Calculated properties

Q: What does r²SCAN ΔSCF on r²SCAN+rVV10 geometries give for a surface Co atom (bonded to 9 Co, and to O and Mo of the adsorbate; 0.1 Å below the adsorbate-free surface's top heavy atom) beside the adsorbed product of the step MoO2Cl* → MoO2* + Cl* (earlier: MoO2Cl2 dissociates at its bond to Cl) on adsorbate-free Co (0001) facet (coverage 1.19 per nm²) (remark: its lab check passed, but had no case like this; its calibration, in a metal, may not carry over; the product may have lower forms; about the mean of a spin-split line)?
A: The Co 2p3/2 core-electron binding energy (CEBE) from EF on a scale anchored to one measured line is 778.41 eV.

Task: estimate the PBEsol ΔSCF on r²SCAN+rVV10 geometries result for a surface Co atom (bonded to 7 Si, and to Cl of the adsorbate; 0.5 Å below the adsorbate-free surface's top heavy atom) beside reacted Si2Cl6 (split into Cl5Si2 (on Co) and Cl (on Co and Si)) on bare CoSi2(111), ending in a Si-Co-Si trilayer (coverage 0.91 per nm²) (remark: its lab check passed, but had no case like this; its calibration, in a metal, may not carry over; other products may be lower).
Answer: Co 2p3/2 core-electron binding energy (CEBE) from EF on a scale anchored to one measured line 778.31 eV